Crystal  System  Theory  Remark  ΔE_ads relative to the clean surface (positive = weaker adsorption) [eV]
CH2 adsorbed on Ir(111) precovered with 7.8 Cl per nm²  1.03 nm² cell  RPBE//rev-vdW-DF2  the same calculation in rev-vdW-DF2 missed its lab check on clean surfaces; the layer rearranges into a higher form than its reference, and a lower one may exist; an adsorbed state may be short-lived; the search may have missed a lower arrangement of the layer  0.92
SiH₃Cl on CoSi₂(111) with Si termination and an Co precoverage of 5.4 per nm²  in-plane cell area 1.12 nm²  RPBE//rev-vdW-DF2  the same calculation in rev-vdW-DF2 missed its lab check on clean surfaces; an adsorbed state may be short-lived; it may split as it lands; it binds differently on the clean surface  -1.56
Sc(Me-amd)Cp2 adsorbed on Al/Sc-terminated Al3Sc(111) precovered with 15.3 Al per nm²  2.03 nm² cell, Me-amd: N,N'-dimethylacetamidinate  r2SCAN+rVV10//rev-vdW-DF2  the same calculation in rev-vdW-DF2 missed its lab check on clean surfaces; the surface itself rearranges; the layer rearranges into a higher form than its reference, and a lower one may exist; the clean surface was searched harder than the layer  0.48
Si₂Cl₆ on the Ni-precovered (7.8 atoms nm⁻²), Ni/Si-terminated NiSi(111) surface  in-plane cell area 1.16 nm²  rev-vdW-DF2  this method missed its lab check on clean surfaces; an adsorbed state may be short-lived; it binds differently on the clean surface  -0.58
CH₃/Ru(101̄5) with 1.8 EtCp nm⁻² preadsorbed  in-plane cell area 1.69 nm²  r2SCAN+rVV10//rev-vdW-DF2  the same calculation in rev-vdW-DF2 missed its lab check on clean surfaces; the clean surface's cell may differ in width  0.15
Ti(CH3CH(CH3)O)4 adsorbed on Si-terminated C54-TiSi2(111) precovered with 7.7 CH3 per nm²  1.82 nm² cell  rev-vdW-DF2  this method missed its lab check on clean surfaces; the surface itself rearranges; an adsorbed state may be short-lived; the clean surface was searched harder than the layer; it binds differently on the clean surface  1.11
Ru(CO)₄* on CsCl-structured RuSi(110), Ru/Si-terminated, precovered with 14.4 Si nm⁻²  in-plane cell area 0.97 nm²  rev-vdW-DF2  this method missed its lab check on clean surfaces; an adsorbed state may be short-lived; it may split as it lands  1.21
AlI₃(ads) on (Al,Rh)-terminated RhAl(110) with CH₂CHCH₂(ads) already present at 3.0 nm⁻²  in-plane cell area 1.01 nm²  r2SCAN+rVV10//rev-vdW-DF2  the same calculation in rev-vdW-DF2 missed its lab check on clean surfaces; an adsorbed state may be short-lived; it may split as it lands  0.68